First-principles data

Compound	Space group	Case	Functional	Result
AlCuAg2	P3m1	under uniaxial strain of +1.6% in the [11-20] direction	PET-MAD-S 1.6 (machine-learned potential)	strain energy 1.187 meV per atom; σ_uniaxial (tensile > 0) 1.468 GPa
Cd2Pb8S5Te5	Cm	under uniaxial strain of +1% in the [100] direction	HSE06@PBE	theoretical E_gap 1.25 eV